{"compound": "SrLa2Hg6", "space_group": "P6/mmm", "method": "DFT-r2SCAN", "mass density [g/cm³]": 10.70, "formation energy ΔEcp relative to the most competing phases [meV per atom]": 4, "E_coh [eV atom⁻¹]": 1.95, "DOS(EF) [per eV per atom]": 0.63}
{"compound": "Hf4Os3Ir", "space_group": "I4/mmm, tetragonal", "method": "DFT-r2SCAN", "mass density [g/cm³]": 17.89, "formation energy ΔEcp relative to the most competing phases [meV per atom]": 44, "E_coh [eV atom⁻¹]": 7.92, "DOS(EF) [per eV per atom]": 0.45}
{"compound": "indium antimonate", "space_group": "P21/c, monoclinic", "method": "DFT-PBE", "mass density [g/cm³]": 6.53, "E_coh [eV atom⁻¹]": 4.37, "lab value": "InSbO4 (tetragonal, P42/mnm): density = 6.89 g/cm³ (calculated from lattice parameters)"}
{"compound": "LuCu3S3", "space_group": "R-3, rhombohedral", "method": "DFT-r2SCAN", "mass density [g/cm³]": 6.45, "formation energy ΔEcp relative to the most competing phases [meV per atom]": 7, "E_coh [eV atom⁻¹]": 4.52, "lab value": "LuCu3S3 (trigonal, P-3): density = 6.44 g/cm³ (direct density measurement)"}